First-principles data

Compound; System; Theory; Remark; Harmonic wavenumber [cm-1]
amorphous SiO2 surface carrying 4.1 × 10¹⁴ OH/cm²; band of the antisymmetric Si-Cl stretch of Cl bonded to Si (one mode per cell) at the reacting site before the step O-H* + O-Si(nPr)Cl2* → (O)2Si(nPr)Cl* + HCl (earlier: Si(nPr)Cl3 binds at O-H and loses Cl as HCl), 1.5 nm² per periodic cell; PBEsol; "such values missed their lab check in r2SCAN+rVV10; one small patch, and a learned potential made the glass"; 568